First-principles data

- IrF₅ adsorbed on the Ir(111) surface: optB88-vdW//rev-vdW-DF2 (remark: the same calculation in rev-vdW-DF2 missed its lab check on binding energies) harmonic ΔG_ads at 200 °C, 10 Pa -2.27 eV, harmonic ΔG_ads at 300 °C, 10 Pa -1.98 eV, harmonic ΔG_ads at 400 °C, 10 Pa -1.69 eV
- hydrogen interstitial defect in amorphous In-Ga-Zn oxide of metal composition In:Ga:Zn = 2:1:3, mean over 5 sites with 1 In + 1 Ga + 1 Zn around the hydroxyl's O, Fermi level at the conduction band minimum, against ½H2: HSE06 (remark: a learned potential made the glass; not checked against measurements) formation energy in charge state +1 -0.62 eV